With PBEsol, we obtain for Mg2PbSnTe4 (P2/m) a mean separation ⟨d⟩ between magnesium and its 6 closest neighbors of 2.984 Å.

With r²SCAN, we obtain for MgCdSn2F12 (I4/mmm) (remark: doubtful) a mean separation ⟨d⟩ between magnesium and its 6 closest neighbors of 2.039 Å.

With r²SCAN, we obtain for Mo$_{4}$Mg$_{3}$CaO$_{16}$ (C2, #5) a mean separation ⟨d⟩ between magnesium and its 6 closest neighbors of 2.125 Å and a mean separation ⟨d⟩ between calcium and its 6 closest neighbors of 2.276 Å.

With PBEsol, we obtain for SnPbZnMgTe$_{4}$ (P2/m, #10) a mean separation ⟨d⟩ between magnesium and its 6 closest neighbors of 2.968 Å and a mean separation ⟨d⟩ between zinc and its 6 closest neighbors of 2.886 Å.